DFT results

At the r2SCAN+D3(BJ) level, CClN [Pmmn] (lattice parameters set to CBrN values) shows a computed smallest direct gap of 6.379 eV.